Simulation summary

crystal  space group  case  theory  remark  result  expt.
monoclinic Ga4B2N4AsP  Cm  -  SevenNet-0 (machine-learned potential)  -  formation energy -0.3 eV/atom  -
orthorhombic GaMg2SbN4  Pmc2_1  -  HSE  -  mean electron effective mass 0.20 m_e  -
GeS  -  sheet  r2SCAN+SOC  doubtful  electron affinity 3.9 eV  -
trigonal ordered ZnSe0.5Te0.5  P3m1  In_{Zn} (next to 1 Se and 3 Te), sublattice concentration 1/18  HSE  -  theoretical widest gap near the Fermi level 1.353 eV; theoretical gap between filled and empty levels 0.000 eV  undoped ZnSe0.5Te0.5 (alloy, F-43m): band gap = 2.3 eV
VSnS4  C2/m  -  HISS  doubtful: the run may have ended in a false, metastable or unconverged electronic or spin state  theoretical band gap 0.0 eV  -
monoclinic Al2In2N3P  Pm  ε_biaxial = -2.4%, strain plane (001) in the ordered-cell basis  r2SCAN0  doubtful: the k-points may have missed a band edge, or a crossing of bands  theoretical widest gap near the Fermi level 0.713 eV; theoretical gap between filled and empty levels 0.713 eV  -
orthorhombic ordered In0.4Al0.6P0.2Sb0.8  Imm2  Sn_{Sb} (site 2 of 4), sublattice concentration 1/20  HSE  doubtful  net spin moment of the cell 0.251 μB; largest spin moment on one atom 0.034 μB  -
SnSi2Ge3  P63mc  neutral Si-on-Ge antisite (next to 3 Si and 1 Sn), 36-atom cell  SCAN0  doubtful  theoretical widest gap near the Fermi level 0.767 eV; theoretical gap between filled and empty levels 0.767 eV  -